Relaxed structures from a DFT study of interstitial O near the interface of Al2O3 on cation-terminated In0.5Ga0.5As(001)

They can include metastable forms and reference structures, such as a clean host or a free molecule. Learned potentials proposed many of the starting structures, and made any amorphous part.

A periodic cell (Al58As48Ga28H2In28O99), relaxed in r2SCAN:
263
Lattice="11.849 0 0 0 11.7451 0 0.4268 0.5867 31.418" pbc="T T T"
In 0.535 0.116 0.1
O 7.937 10.633 0.132
Ga 9.377 3.005 0.187
In 6.284 5.895 0.168
Ga 2.715 3.315 0.262
In 11.429 6.629 0.269
In 6.179 0.097 0.439
Ga 2.972 9.176 0.88
Ga 9.012 9.309 0.862
As 7.713 1.841 1.642
As 4.333 4.781 1.61
As 10.369 4.716 1.725
As 1.571 7.489 1.836
As 7.579 7.53 1.821
As 1.739 1.687 1.859
As 10.595 10.798 1.901
As 4.488 10.654 2.014
In 5.988 3.314 3.074
Ga 9.062 0.395 3.233
In 0.142 3.24 3.197
Ga 3.086 6.123 3.26
Ga 8.94 6.074 3.271
In 6.046 9.019 3.347
In 0.132 9.138 3.334
Ga 3.07 0.364 3.412
As 4.522 1.833 4.721
As 10.355 1.856 4.735
As 1.73 4.668 4.719
As 7.564 4.652 4.719
As 10.338 7.6 4.692
As 7.689 10.589 4.664
As 4.367 7.629 4.762
As 1.735 10.573 4.81
In 0.085 0.329 6.184
In 6.078 0.285 6.162
Ga 3.104 3.237 6.192
Ga 8.966 3.243 6.206
In 0.115 6.16 6.165
In 6.011 6.165 6.19
Ga 9.003 9.102 6.154
Ga 3.065 9.11 6.259
As 1.717 1.776 7.645
As 10.352 4.705 7.646
As 7.622 7.654 7.632
As 10.351 10.567 7.635
As 7.634 1.755 7.673
As 4.435 4.697 7.673
As 1.688 7.628 7.673
As 4.461 10.587 7.659
Ga 3.071 0.3 9.107
Ga 9 0.278 9.118
In 6.034 3.23 9.136
In 11.948 3.227 9.119
Ga 3.061 6.158 9.115
Ga 8.994 6.183 9.092
In 6.027 9.101 9.133
In 11.927 9.1 9.122
As 10.364 1.74 10.591
As 4.425 1.763 10.585
As 1.68 4.725 10.578
As 7.64 4.726 10.573
As 4.435 7.596 10.584
As 10.352 7.609 10.594
As 1.68 10.581 10.56
As 7.635 10.56 10.589
In 6.064 0.322 12.043
Ga 3.044 3.251 12.007
Ga 9.006 3.253 12.021
Ga 3.017 9.062 11.977
Ga 8.973 9.061 12.043
In 11.95 0.273 12.09
In 6.056 6.166 12.091
In 11.95 6.162 12.102
As 4.407 10.522 13.361
As 1.667 1.843 13.491
As 7.643 1.837 13.497
As 4.422 4.675 13.497
As 10.325 10.503 13.508
As 10.37 4.66 13.559
As 7.662 7.609 13.588
As 1.677 7.669 13.558
Ga 3.084 0.29 14.744
Ga 8.998 0.311 14.892
Ga 3.059 6.141 14.937
In 5.991 9.155 14.904
In 5.976 3.211 15.017
In 11.939 3.233 15.116
Ga 9.025 6.085 15.072
In 11.811 9.006 15.076
As 1.62 10.718 16.198
As 4.503 1.484 16.33
As 7.465 10.785 16.303
As 4.503 7.577 16.384
As 10.376 1.595 16.497
As 7.654 4.557 16.529
As 1.776 4.73 16.49
As 10.384 7.451 16.688
Ga 2.904 9.07 17.403
Ga 8.758 9.128 17.49
Ga 3.071 2.922 17.619
In 6.421 6.454 17.793
In 0.434 0.489 18.009
Ga 8.887 2.834 18.002
O 1.526 8.022 18.139
In 6.088 0.407 18.278
In 0.504 6.2 18.312
O 7.379 8.178 18.382
O 1.623 2.132 18.573
O 7.864 1.505 18.911
O 4.342 3.343 18.929
H 9.654 3.72 19.018
O 2.817 10.04 19.08
O 8.751 10.18 19.111
O 3.365 6.027 19.498
O 4.336 0.712 19.583
Al 1.36 9.005 19.576
O 5.733 10.263 19.665
O 0.733 4.623 19.758
Al 4.582 4.849 19.776
O 6.072 5.842 19.782
Al 7.228 9.31 19.754
O 11.505 9.336 19.82
O 11.682 11.76 19.938
Al 1.163 2.957 20.064
Al 10.203 10.644 20.112
Al 4.049 10.8 20.136
O 11.799 6.956 20.456
Al 4.392 2.256 20.56
Al 8.035 1.478 20.731
O 11.481 2.5 20.817
O 6.293 2.207 20.874
O 2.273 8.328 20.933
Al 3.106 6.82 20.985
O 9.598 0.491 21.093
O 2.616 2.933 21.075
Al 0.471 5.512 21.242
O 7.206 8.217 21.186
Al 11.017 8.338 21.322
O 4.77 4.029 21.36
Al 6.21 6.719 21.354
O 9.602 9.541 21.396
O 8.587 3.097 21.488
Al 11.447 0.837 21.61
O 3.204 10.624 21.789
Al 10.312 3.282 21.941
Al 6.726 3.691 21.89
O 7.367 11.923 21.894
O 2.136 5.664 21.981
O 4.561 6.931 21.971
O 4.326 1.2 22.151
O 10.973 4.909 22.226
O 6.946 5.44 22.344
O 1.265 0.928 22.37
Al 3.082 4.08 22.425
O 9.909 7.386 22.456
Al 8.509 8.549 22.482
O 0.348 9.041 22.508
Al 2.166 9.252 22.458
Al 6.006 1.083 22.587
Al 9.004 11.481 22.784
Al 2.892 12.116 22.798
O 10.887 11.432 23
O 11.024 2.33 23.259
O 6.54 2.691 23.333
Al 10.284 6.023 23.483
O 1.615 3.744 23.59
O 2.889 8.099 23.618
O 4.168 4.747 23.686
O 8.57 9.957 23.655
Al 1.047 2.058 23.777
Al 3.807 6.555 23.794
O 7.625 7.676 23.819
Al 11.812 10.21 23.804
O 8.866 1.146 23.931
Al 7.285 5.979 24.036
O 1.79 10.322 24.062
O 8.962 5.162 24.241
O 2.815 1.282 24.34
O 6.198 12.196 24.349
O 11.751 6.353 24.44
Al 7.361 1.768 24.566
Al 1.184 5.099 24.714
O 5.291 6.812 24.709
Al 10.318 1.678 24.909
Al 8.188 8.93 25.082
Al 2.399 8.967 25.086
O 12.104 1.438 25.222
Al 5.044 4.641 25.231
O 6.801 4.785 25.243
O 2.62 5.949 25.223
O 11.021 9.544 25.224
O 6.369 9.536 25.361
O 9.475 7.554 25.563
Al 8.534 4.138 25.731
Al 11.397 7.753 25.709
O 10.249 3.348 25.818
Al 6.116 11.218 25.831
Al 3.727 1.441 25.856
O 4.638 3.014 25.947
Al 5.399 8.161 25.864
O 7.852 2.507 26.022
O 1.241 8.306 26.214
O 3.728 8.74 26.2
O 9.763 0.502 26.283
O 1.05 4.281 26.294
O 4.607 11.786 26.508
O 8.592 9.702 26.677
Al 10.285 10.503 26.681
Al 0.777 1.014 26.811
O 4.497 5.358 26.87
Al 2.624 5.083 27.003
O 12.114 11.148 27.046
O 2.428 1.448 27.099
Al 11.45 3.638 27.099
O 11.136 6.541 27.062
Al 9.369 6.639 27.069
O 6.549 7.49 27.082
O 6.986 12.027 27.195
O 8.694 5.045 27.269
Al 8.46 1.308 27.382
Al 2.603 8.066 27.579
Al 4.86 3.643 27.718
O 11.607 2.032 27.879
O 1.918 6.426 27.969
Al 7.615 8.859 28.018
Al 5.572 6.339 28.113
O 3.104 3.774 28.196
O 10.819 9.432 28.191
Al 5.459 12.048 28.339
O 4.943 2.056 28.441
O 6.217 4.644 28.417
O 4.151 7.553 28.401
O 6.022 9.758 28.388
O 8.563 2.659 28.546
Al 12.112 6.183 28.455
O 8.845 7.477 28.463
Al 0.401 10.339 28.576
Al 3.133 1.89 28.726
O 11.795 4.458 28.697
O 1.986 9.483 28.693
Al 7.952 4.25 28.762
O 9.322 12.082 28.843
O 3.747 11.853 29.121
Al 10.754 1.259 29.256
Al 5.175 8.601 29.38
Al 9.975 8.474 29.451
O 8.428 9.532 29.496
O 6.175 7.185 29.736
O 11.451 7.191 29.676
O 11.879 11.664 29.73
Al 3.027 10.458 29.776
Al 8.136 11.198 29.792
O 6.557 12.013 29.83
O 1.814 2.071 29.921
Al 0.757 3.492 29.979
O 9.125 4.788 30.266
O 11.069 2.537 30.585
O 7.657 4.765 30.594
O 4.196 9.373 30.59
H 4.22 3.295 30.731
O 1.546 4.616 31.056
O 10.438 8.808 31.175
O 2.19 10.779 31.286

A periodic cell (Al58As48Ga28H2In28O99, charge +1, net moment 1 μB), relaxed in r2SCAN:
263
Lattice="11.849 0 0 0 11.7451 0 0.4268 0.5867 31.418" pbc="T T T"
In 0.503 0.143 0.014
Ga 9.124 3.133 0.089
O 7.986 10.684 0.091
Ga 2.665 3.314 0.205
In 11.396 6.679 0.278
In 6.2 0.092 0.431
O 7.662 6.759 0.511
Ga 2.933 9.182 0.833
Ga 9.172 9.477 0.847
As 4.394 4.738 1.552
As 7.691 1.835 1.682
As 10.264 4.753 1.658
As 1.727 1.695 1.82
As 1.569 7.493 1.824
As 7.865 7.708 1.967
As 4.449 10.675 1.957
As 10.69 10.927 1.959
In 0.092 3.272 3.088
In 5.989 3.306 3.101
Ga 3.134 6.14 3.203
Ga 9.072 0.433 3.272
In 6.005 9.063 3.289
In 0.155 9.155 3.334
Ga 3.062 0.392 3.388
Ga 9.027 6.096 3.381
As 1.749 4.655 4.632
As 7.705 10.569 4.643
As 4.526 1.827 4.726
As 10.38 1.905 4.735
As 7.58 4.659 4.737
As 4.39 7.639 4.737
As 10.421 7.624 4.764
As 1.762 10.589 4.805
In 6.102 0.287 6.154
In 0.102 0.354 6.168
Ga 3.1 3.247 6.168
Ga 8.986 3.264 6.225
In 0.204 6.147 6.173
In 6.027 6.187 6.189
Ga 9.027 9.118 6.175
Ga 3.092 9.128 6.254
As 1.736 1.785 7.638
As 4.443 4.706 7.649
As 10.394 4.722 7.641
As 7.645 7.66 7.634
As 10.378 10.593 7.631
As 7.658 1.756 7.669
As 1.741 7.634 7.678
As 4.493 10.593 7.655
Ga 3.094 0.313 9.108
Ga 9.022 0.292 9.129
In 6.044 3.241 9.12
In 11.969 3.235 9.125
Ga 3.097 6.166 9.13
Ga 9.024 6.194 9.094
In 6.05 9.108 9.142
In 11.948 9.109 9.111
As 1.707 10.582 10.548
As 10.391 1.747 10.594
As 4.451 1.771 10.579
As 1.707 4.729 10.576
As 7.665 4.725 10.556
As 4.469 7.601 10.591
As 10.383 7.619 10.59
As 7.662 10.564 10.589
In 6.085 0.33 12.047
Ga 3.068 3.258 12.016
Ga 9.027 3.261 12.024
Ga 3.038 9.069 11.984
In 11.975 0.276 12.092
In 6.089 6.166 12.096
In 11.972 6.168 12.107
Ga 8.999 9.07 12.052
As 4.43 10.529 13.359
As 1.691 1.846 13.488
As 7.667 1.842 13.494
As 4.451 4.68 13.495
As 10.353 10.508 13.509
As 10.391 4.665 13.557
As 7.692 7.611 13.586
As 1.702 7.673 13.556
Ga 3.106 0.296 14.753
Ga 9.021 0.319 14.899
Ga 3.084 6.145 14.944
In 6.011 9.158 14.906
In 6.001 3.218 15.023
In 11.956 3.234 15.122
Ga 9.049 6.092 15.083
In 11.834 9.01 15.086
As 1.637 10.728 16.201
As 4.525 1.493 16.328
As 7.48 10.795 16.296
As 4.523 7.584 16.384
As 10.395 1.598 16.502
As 7.676 4.565 16.531
As 1.793 4.734 16.484
As 10.403 7.461 16.69
Ga 2.921 9.076 17.407
Ga 8.774 9.141 17.496
Ga 3.085 2.926 17.622
In 6.44 6.461 17.799
In 0.448 0.487 18.028
Ga 8.901 2.836 18.011
O 1.534 8.032 18.13
In 6.098 0.414 18.292
In 0.525 6.208 18.318
O 7.395 8.189 18.378
O 1.632 2.141 18.565
O 7.87 1.513 18.914
O 4.353 3.352 18.926
H 9.667 3.729 19.02
O 2.825 10.047 19.078
O 8.759 10.198 19.108
O 3.368 6.037 19.495
O 4.34 0.721 19.578
Al 1.363 9.012 19.572
O 5.745 10.278 19.652
O 0.744 4.634 19.752
Al 4.586 4.859 19.775
O 6.076 5.852 19.78
Al 7.239 9.322 19.752
O 11.507 9.347 19.808
O 11.685 11.773 19.953
Al 1.167 2.965 20.057
Al 10.208 10.662 20.118
Al 4.056 10.808 20.135
O 11.807 6.967 20.449
Al 4.393 2.263 20.562
Al 8.036 1.488 20.739
O 11.48 2.514 20.794
O 6.294 2.215 20.878
O 2.275 8.333 20.927
Al 3.111 6.828 20.986
O 9.598 0.504 21.102
O 2.619 2.94 21.069
Al 0.477 5.522 21.239
O 7.21 8.229 21.179
Al 11.02 8.35 21.314
O 4.771 4.037 21.358
Al 6.215 6.732 21.353
O 9.606 9.553 21.393
O 8.585 3.111 21.484
Al 11.443 0.866 21.634
O 3.215 10.623 21.784
Al 10.315 3.296 21.923
Al 6.727 3.702 21.892
O 7.362 11.931 21.896
O 2.141 5.67 21.98
O 4.566 6.938 21.97
O 4.324 1.204 22.148
O 10.979 4.917 22.219
O 6.942 5.45 22.343
O 1.274 0.93 22.367
Al 3.086 4.086 22.419
O 9.913 7.398 22.447
Al 8.513 8.563 22.48
O 0.349 9.06 22.499
Al 2.167 9.256 22.451
Al 6.004 1.095 22.589
Al 8.994 11.498 22.792
Al 2.895 12.109 22.797
O 10.875 11.45 23.025
O 11.036 2.308 23.215
O 6.531 2.706 23.34
Al 10.291 6.038 23.473
O 1.623 3.748 23.59
O 2.886 8.097 23.611
O 4.172 4.749 23.684
O 8.566 9.97 23.655
Al 1.074 2.057 23.778
Al 3.819 6.56 23.796
O 7.621 7.692 23.808
Al 11.813 10.221 23.804
O 8.843 1.185 23.921
Al 7.275 5.997 24.034
O 1.798 10.334 24.048
O 8.96 5.176 24.214
O 2.821 1.283 24.337
O 6.182 0.465 24.354
O 11.764 6.359 24.427
Al 7.338 1.786 24.586
Al 1.199 5.109 24.712
O 5.301 6.815 24.71
Al 10.337 1.661 24.86
Al 8.183 8.936 25.08
Al 2.406 8.981 25.073
O 12.114 1.435 25.211
Al 5.057 4.616 25.218
O 6.814 4.777 25.232
O 2.643 5.946 25.243
O 11.029 9.544 25.224
O 6.365 9.543 25.363
O 9.477 7.553 25.537
O 10.257 3.341 25.746
Al 8.561 4.132 25.674
Al 11.408 7.761 25.693
Al 6.088 11.219 25.824
Al 3.71 1.437 25.862
O 4.654 2.993 25.945
Al 5.397 8.167 25.869
O 7.842 2.514 26.06
O 1.252 8.306 26.193
O 3.731 8.771 26.186
O 9.766 12.221 26.221
O 1.05 4.295 26.289
O 4.586 11.782 26.523
O 8.593 9.691 26.681
Al 10.291 10.488 26.692
Al 0.75 1.027 26.822
O 4.543 5.328 26.877
Al 2.621 5.1 27.012
Al 9.375 6.644 27.045
O 11.141 6.569 27.048
O 6.574 7.466 27.047
O 2.408 1.463 27.103
Al 11.432 3.656 27.062
O 12.088 11.161 27.069
O 8.755 5.013 27.23
O 6.959 12.031 27.182
Al 8.486 1.231 27.314
Al 2.585 8.09 27.566
Al 4.874 3.631 27.71
O 11.579 2.065 27.852
O 1.904 6.444 27.98
Al 7.623 8.827 28.017
Al 5.599 6.309 28.064
O 3.12 3.788 28.188
O 10.807 9.429 28.214
O 4.149 7.552 28.345
Al 5.431 12.065 28.338
O 6.298 4.571 28.435
O 6.038 9.693 28.424
O 4.931 2.063 28.458
O 8.89 2.607 28.498
Al 12.091 6.208 28.456
O 8.843 7.453 28.451
Al 12.184 10.408 28.633
Al 3.1 1.925 28.727
Al 8.046 4.144 28.657
O 11.753 4.487 28.666
O 1.936 9.509 28.683
O 9.264 11.999 28.752
O 3.723 11.875 29.13
Al 10.527 1.437 29.183
Al 5.175 8.525 29.396
Al 9.952 8.466 29.475
O 8.41 9.487 29.518
O 6.124 7.04 29.682
O 11.364 7.145 29.702
Al 3.019 10.448 29.737
O 11.738 11.789 29.72
Al 8.109 11.152 29.761
O 6.548 12.012 29.82
O 1.759 2.138 29.911
Al 0.651 3.535 29.989
O 8.308 4.608 30.385
O 10.907 2.68 30.558
O 4.167 9.345 30.563
H 4.188 3.336 30.669
O 1.493 4.643 31.054
O 10.544 8.944 31.147
O 2.15 10.785 31.234
In 6.801 5.927 31.258

A periodic cell (Al58As48Ga28H2In28O99, charge -1, net moment 1 μB), relaxed in r2SCAN:
263
Lattice="11.849 0 0 0 11.7451 0 0.4268 0.5867 31.418" pbc="T T T"
O 7.962 10.624 0.064
Ga 2.553 3.444 0.257
In 11.384 6.543 0.267
In 6.19 0.039 0.399
Ga 8.456 3.682 0.448
In 5.987 6.133 0.411
Ga 9.013 9.31 0.845
Ga 2.9 9.232 0.867
O 6.977 4.521 1.186
As 3.962 4.978 1.692
As 1.617 1.721 1.8
As 7.606 1.727 1.764
As 10.205 4.819 1.8
As 1.45 7.582 1.851
As 7.477 7.731 1.91
As 10.549 10.853 1.874
As 4.403 10.732 1.992
In 5.939 3.528 2.836
In 11.859 3.264 3.13
Ga 8.999 0.362 3.284
Ga 8.832 6.213 3.307
Ga 3 0.496 3.382
Ga 2.844 6.245 3.402
In 5.943 9.172 3.413
In 11.883 9.23 3.358
As 4.457 2.007 4.65
As 10.269 1.898 4.741
As 7.466 4.709 4.703
As 10.247 7.714 4.745
As 1.537 4.698 4.769
As 4.275 7.714 4.8
As 1.69 10.652 4.795
As 7.599 10.667 4.773
In 5.949 0.446 6.141
In 11.873 0.394 6.178
Ga 3.008 3.285 6.182
Ga 8.868 3.315 6.196
In 5.931 6.215 6.187
In 11.836 6.239 6.21
Ga 8.918 9.175 6.229
Ga 2.99 9.2 6.29
As 1.652 1.821 7.666
As 7.565 1.82 7.686
As 4.35 4.752 7.669
As 10.259 4.751 7.675
As 1.621 7.685 7.686
As 7.546 7.686 7.664
As 10.303 10.641 7.663
As 4.405 10.676 7.667
Ga 8.941 0.346 9.132
Ga 3.014 0.358 9.128
In 5.967 3.303 9.135
In 11.885 3.282 9.12
Ga 3.002 6.215 9.122
Ga 8.919 6.227 9.125
In 5.964 9.171 9.132
In 11.87 9.16 9.14
As 4.386 1.815 10.596
As 10.32 1.791 10.606
As 1.634 4.766 10.583
As 7.584 4.763 10.602
As 4.391 7.649 10.586
As 10.308 7.653 10.606
As 1.64 10.622 10.58
As 7.595 10.602 10.596
In 6.03 0.371 12.043
Ga 3.007 3.297 12.012
Ga 8.971 3.296 12.036
Ga 2.982 9.103 11.988
In 11.909 0.32 12.096
In 6.013 6.224 12.099
In 11.913 6.207 12.105
Ga 8.938 9.107 12.054
As 4.387 10.557 13.362
As 1.646 1.875 13.493
As 7.625 1.865 13.506
As 4.396 4.713 13.498
As 10.302 10.538 13.518
As 10.351 4.694 13.567
As 7.644 7.643 13.596
As 1.656 7.698 13.564
Ga 3.068 0.323 14.743
Ga 8.991 0.352 14.905
Ga 3.045 6.173 14.942
In 5.981 9.197 14.901
In 5.96 3.248 15.007
In 11.934 3.269 15.117
Ga 9.012 6.115 15.078
In 11.799 9.037 15.078
As 1.618 10.737 16.2
As 4.521 1.494 16.311
As 7.478 10.799 16.309
As 4.508 7.603 16.372
As 10.392 1.622 16.5
As 7.646 4.577 16.523
As 1.787 4.744 16.492
As 10.395 7.463 16.687
Ga 2.914 9.088 17.392
Ga 8.781 9.138 17.486
Ga 3.103 2.929 17.604
In 6.421 6.478 17.784
In 0.449 0.502 18.017
Ga 8.905 2.862 17.996
O 1.557 8.021 18.134
In 6.122 0.415 18.271
In 0.526 6.206 18.319
O 7.396 8.192 18.367
O 1.668 2.13 18.555
O 7.919 1.496 18.886
O 4.386 3.334 18.909
H 9.659 3.775 18.999
O 2.849 10.037 19.076
O 8.797 10.172 19.112
O 3.436 6.022 19.49
O 4.368 0.699 19.55
Al 1.407 8.992 19.583
O 0.81 4.618 19.747
O 5.77 10.254 19.664
Al 4.641 4.833 19.765
O 6.126 5.832 19.766
Al 7.266 9.311 19.754
O 11.547 9.315 19.815
O 11.74 11.737 19.942
Al 1.221 2.947 20.051
Al 10.258 10.632 20.113
Al 4.091 10.788 20.128
O 11.86 6.94 20.448
Al 4.442 2.236 20.541
Al 8.095 1.446 20.708
O 6.347 2.171 20.836
O 11.526 2.484 20.759
O 2.335 8.308 20.927
Al 3.179 6.807 20.982
O 9.654 0.467 21.079
O 2.675 2.917 21.063
Al 0.548 5.497 21.235
O 7.264 8.196 21.165
O 4.835 3.999 21.34
Al 6.274 6.697 21.346
Al 11.071 8.322 21.318
O 9.653 9.529 21.398
O 8.642 3.068 21.452
Al 11.494 0.841 21.628
O 3.267 10.588 21.783
O 7.416 11.868 21.839
Al 10.369 3.265 21.899
Al 6.78 3.648 21.863
O 2.21 5.647 21.971
O 4.631 6.916 21.971
O 4.387 1.157 22.108
O 11.047 4.881 22.199
O 1.337 0.895 22.338
O 7.013 5.396 22.302
Al 3.148 4.059 22.42
O 9.969 7.358 22.436
Al 8.561 8.515 22.467
O 0.41 9.02 22.494
Al 2.226 9.222 22.463
Al 6.066 1.03 22.551
Al 9.051 11.427 22.758
Al 2.958 12.085 22.778
O 10.934 11.392 22.998
O 11.096 2.25 23.168
O 6.595 2.636 23.296
Al 10.369 5.999 23.464
O 1.674 3.719 23.568
O 2.943 8.064 23.623
O 8.595 9.913 23.642
O 4.239 4.723 23.669
Al 1.142 2.022 23.753
Al 3.865 6.524 23.801
O 7.664 7.618 23.777
Al 11.871 10.179 23.804
O 8.908 1.121 23.867
Al 7.403 5.908 23.984
O 1.853 10.291 24.055
O 9.05 5.087 24.155
O 2.896 1.278 24.3
O 6.257 12.129 24.297
O 11.837 6.314 24.416
Al 7.403 1.715 24.541
Al 1.259 5.056 24.725
Al 10.397 1.591 24.828
O 5.323 6.75 24.753
Al 2.46 8.941 25.096
Al 8.222 8.864 25.063
O 12.179 1.349 25.151
Al 5.127 4.667 25.234
O 6.895 4.739 25.19
O 2.708 5.889 25.243
O 11.063 9.468 25.188
O 6.399 9.456 25.352
O 9.525 7.473 25.506
Al 8.635 4.061 25.649
O 10.335 3.269 25.695
Al 11.467 7.708 25.697
Al 3.795 1.441 25.834
Al 6.148 11.152 25.785
O 4.732 3.003 25.916
Al 5.437 8.091 25.92
O 7.909 2.451 25.995
O 1.302 8.256 26.199
O 3.776 8.705 26.217
O 9.819 12.148 26.169
O 1.115 4.226 26.279
O 4.646 11.75 26.449
O 8.632 9.63 26.647
Al 10.329 10.428 26.657
Al 0.837 0.94 26.763
O 4.629 5.321 26.916
Al 11.489 3.564 27.045
Al 2.703 5.036 27.019
O 11.207 6.519 27.043
Al 9.442 6.584 27.034
O 12.18 11.06 26.961
O 2.48 1.429 27.052
O 6.608 7.426 27.115
O 7.024 11.974 27.128
O 8.834 4.961 27.167
Al 8.551 1.183 27.283
Al 2.648 8.015 27.596
Al 4.987 3.604 27.708
O 11.649 1.954 27.769
O 1.961 6.37 27.972
Al 7.658 8.789 28.003
O 3.222 3.737 28.159
Al 5.692 6.263 28.19
O 10.854 9.362 28.151
Al 5.489 11.996 28.297
O 5.009 2.007 28.406
O 8.952 2.544 28.405
O 6.407 4.542 28.444
O 8.897 7.425 28.411
O 4.206 7.497 28.405
O 6.053 9.701 28.377
Al 12.146 6.113 28.461
Al 0.427 10.295 28.523
O 11.79 4.391 28.631
Al 3.18 1.892 28.687
Al 8.203 4.123 28.67
O 2.019 9.441 28.675
O 9.336 11.924 28.709
Al 10.655 1.308 29.146
O 3.779 11.821 29.063
Al 10.003 8.415 29.436
Al 5.19 8.567 29.395
O 8.443 9.454 29.484
O 11.864 11.628 29.601
O 11.48 7.153 29.662
Al 8.158 11.129 29.732
O 6.19 7.14 29.811
Al 3.026 10.46 29.755
O 6.593 11.98 29.777
O 1.914 2.138 29.9
Al 0.651 3.427 29.983
O 8.774 4.74 30.164
O 11.2 2.314 30.519
O 4.186 9.367 30.591
H 4.178 3.561 30.792
O 1.375 4.672 31.007
O 10.407 8.751 31.181
O 2.166 10.846 31.238
In 0.83 0.784 31.351
